With GGA-PBEsol, we obtain for orthorhombic PdCs2TeSe (Pmc21, #26) a hole mass (harmonic mean over directions) of 1.617 m_e, a shear modulus (Hill average) of 6.53 GPa, a Young's modulus (Hill average) of 18.03 GPa, a highest zone-centre vibration of the computed cell of 217.5 cm⁻¹, a Poisson's ratio (Hill average) of 0.380 and a longitudinal speed of sound in a polycrystal of 2.439 km/s.
With HSE, we obtain for the point defect W_Mn (next to 4 Co and 4 Mn) in cubic AlCoMn2 (F-43m, #216) (1 of 16 replaced) (remark: doubtful) a calculated gap between filled and empty levels of 0.000 eV, a net spin moment of the cell of 63 μB and a largest spin moment on one atom of 3.847 μB.
With r²SCAN, we obtain for orthorhombic MoWC2 (Imm2, #44) an energy of formation of -0.22 eV/atom.
With SCAN+rVV10, we obtain for monoclinic MoCr7Ta4 (P2/m, #10) (far configuration) (remark: doubtful: it includes the strain energy of another functional's geometry) an interaction energy of the pair (negative for attraction) of 0.006 eV.
Calculations on monoclinic In3PAs2 (Pm, #6) with PBEsol+D3 yield a calculated gap between filled and empty levels of 0.021 eV.
With LDA, we obtain for monoclinic Zr4C2O (C2/m, #12) a calculated band gap of 0.00 eV.
With N12, we obtain for rhombohedral Ni3Pd2Co3 (R3m, #160) (remark: doubtful: it includes the strain energy of another functional's geometry) an energy of formation of 0.09 eV/atom.
With HSE, we obtain for a neutral vanadium-on-Nb antisite defect in monoclinic VNbO5 (C2, #5) (28-atom host supercell, chemical potentials taken from the elemental phases) (remark: doubtful: it includes the strain energy of another functional's geometry) a defect formation energy of 2.43 eV.
With HSE12s+SOC, we obtain for a (001)-oriented surface of orthorhombic niobium (Cccm, #66) (21.6-Å-thick slab) (remark: doubtful: it includes the strain energy of another functional's geometry) a surface energy of 2.25 J/m2. Experimentally, Nb (Im-3m) has a mean surface energy of 2.1 J/m² (high temperature, printed temperature unit doubtful).
Calculations on a (100)-oriented surface of tetragonal CoEuGe3 (I4mm, #107) (4.2-Å-thick slab) with GGA-PBEsol (remark: doubtful) yield a net moment of 1.48 μB/atom.
Calculations on trigonal Al2Ti3HfC2 (P3m1, #156) with HSE yield a density of states within about 0.4 eV of the Fermi level of 0.266 states/eV per atom.
Calculations on trigonal Bi2Sn2Cu3Au (P3m1, #156) with EV93 yield a density of states within about 0.2 eV of the Fermi level of 0.417 states/eV per atom.
With HSE, we obtain for the point defect V_Ti (q = 0) in orthorhombic Ti2PbCaO6 (Amm2, #38) (30-atom host supercell, chemical potentials taken from the elemental phases) a defect formation energy of 14.17 eV.
Calculations on the point defect V_Mo (q = 0) (site 4 of 7) in orthorhombic Mo7WN4 (Pmm2, #25) (24-atom supercell) with r²SCAN yield a mean outward shift of the defect site's first shell of neighbours of -0.047 Å and a largest shift of a host atom of 0.110 Å.
Calculations on Sn3GeSi10 (Cm) with HSE yield a density of states within about 0.4 eV of the Fermi level of 0.041 states/eV per atom.
With rMS-RPBEl, we obtain for NaCl-type plutonium monosulfide a calculated band gap of 0.00 eV. When it is measured, the band gap is 0.24 eV.